Calculated properties

a-Hf–Si–O (16.7 at.% Hf, 16.7 at.% Si and 66.7 at.% O), C substitutional on O by HSE06 hybrid DFT (remark: this method failed its lab check; a learned potential made the glass) -> standard deviation of the (+2/+1) charge transition level above the VBM across sites 0.22 eV, standard deviation of the (+1/0) charge transition level above the VBM across sites 0.32 eV, standard deviation of the (0/-1) charge transition level above the VBM across sites 0.59 eV, standard deviation of the (-1/-2) charge transition level above the VBM across sites 0.52 eV, standard deviation of the (+1/-1) charge transition level above the VBM across sites 0.37 eV, standard deviation of the (0/-2) charge transition level above the VBM across sites 0.39 eV
a-Si0.57Sr0.24Al0.19O1.665 by r2SCAN+rVV10 (remark: a learned potential made the glass) -> harmonic specific heat at 100 K 0.254 J/g·K, harmonic specific heat at 150 K 0.376 J/g·K, harmonic specific heat at 200 K 0.476 J/g·K, harmonic specific heat at 250 K 0.557 J/g·K, harmonic specific heat at 300 K 0.624 J/g·K, harmonic specific heat at 400 K 0.723 J/g·K